The (10-10) surface of Zr3Rh2AuAl3 in P-62m (6.3 Å film) was studied in WC (remark: doubtful: it includes the strain energy of another functional's geometry), where its surface energy equals 2.26 J/m².
Within SevenNet-l3i5 (machine-learned potential), the (10-11) surface of Pd2CuIn4 in R-3m (film thickness 3.6 Å) is found to have a surface energy of 0.61 J/m².
The (11-20) surface of Ag3Cu2Al3 in R3m (film thickness 7.1 Å) was studied in DFT (PBEsol), where its surface energy equals 1.20 J/m².
Within DFT (PBEsol), the (110) surface of La2NSeF in C2/m (film thickness 11.4 Å) is found to have a surface energy of 0.88 J/m².
The (11-20) surface of Th2N2S in P-3m1 (film thickness 15.9 Å) was studied in DFT (PBEsol), where its surface energy equals 1.33 J/m².
The (110) surface of Ti2RuAu in P4/mmm (film thickness 4.3 Å) was studied in DFT (r2SCAN), where its surface energy equals 1.77 J/m².
The (11-20) surface of InGaP2 in R-3m (8.0 Å film) was studied in DFT (PBEsol), where its surface energy equals 0.73 J/m².
Within DFT (PBEsol), the (001) surface of ullmannite-type IrSbSe in P2_13 (film thickness 6.2 Å) is found to have a surface energy of 1.19 J/m².
Within DFT (LDA), the (010) surface of CoPS in Pmn21 (13.1 Å film) (remark: doubtful: it includes the strain energy of another functional's geometry) is found to have a surface energy of 1.97 J/m².
Within vdW-DF, the (010) surface of Pd3Ag2Sn in Cmmm (film thickness 18.4 Å) (remark: doubtful: it includes the strain energy of another functional's geometry) is found to have a surface energy of 0.98 J/m².
The (110) surface of Pd2AuCu3 in P4/mmm (film thickness 4.3 Å) was studied in DFT (PBEsol), where its surface energy equals 1.59 J/m².
The (010) surface of rubidium hydrosulfide (RbHS) in P2_1/m (film thickness 5.0 Å) was studied in r2SCAN+D3(BJ), where its surface energy equals 0.27 J/m².
Within DFT (LDA), the (11-20) surface of Cs5CuSb2 in R-3m (film thickness 15.9 Å) (remark: doubtful: it includes the strain energy of another functional's geometry) is found to have a surface energy of 0.37 J/m².
The (10-10) surface of Mn5Rh in P-62m (film thickness 11.3 Å) was studied in SevenNet-0 (machine-learned potential), where its surface energy equals 2.32 J/m².
The (001) surface of Fe8Al2Si in C2/m (film thickness 10.6 Å) was studied in SevenNet-0 (machine-learned potential), where its surface energy equals 2.17 J/m².
Within HSEsol, the (10-11) surface of ilmenite-type ZnGeO3 in R-3 (12.4 Å film) (remark: doubtful: it includes the strain energy of another functional's geometry) is found to have a surface energy of 1.57 J/m².